Simulation summary

Rb$_{3}$BAs$_{2}$ (C2/c, #15), under an applied pressure of 4.5 GPa
functional: DFT-HSE06
longest As bond length in the first coordination shell: 1.845 Å
volumetric strain: -17.09 %

Sn7GeAs8Se8 (P2), at 2 GPa
functional: r2SCAN+D3(BJ)
longest As bond length in the first coordination shell: 2.637 Å
volumetric strain: -7.168 %

ordered In$_{0.75}$Al$_{0.25}$Sb$_{0.5}$As$_{0.5}$ (C2, #5), under an applied pressure of 1.5 GPa
functional: DFT-HSE06
longest As bond length in the first coordination shell: 2.643 Å
volumetric strain: -2.589 %

ordered AlP$_{0.6}$As$_{0.4}$ (Imm2, #44)
functional: DFT-r2SCAN
longest As bond length in the first coordination shell: 2.452 Å

ordered AlP$_{0.2}$As$_{0.2}$Sb$_{0.6}$ (Imm2, #44), under an applied pressure of 1 GPa
functional: DFT-r2SCAN
longest As bond length in the first coordination shell: 2.490 Å
volumetric strain: -1.487 %

ordered In$_{0.2}$Ga$_{0.8}$As$_{0.4}$Sb$_{0.6}$ (Imm2, #44), biaxially strained by -1% in the (001) plane
functional: DFT-r2SCAN
longest As bond length in the first coordination shell: 2.646 Å
out-of-plane strain normal to (001): 0.893 %

In$_{4}$As$_{2}$NP (Cm, #8), under uniaxial strain of +2% in the [001] direction
functional: DFT-r2SCAN
longest As bond length in the first coordination shell: 2.721 Å
⟨ε$_{⊥}$⟩: -0.582 %

B$_{5}$N$_{3}$PAs (Imm2, #44), biaxially strained by +4.5% in the (100) plane
functional: DFT-r2SCAN
longest As bond length in the first coordination shell: 2.030 Å
out-of-plane strain normal to (100): -1.254 %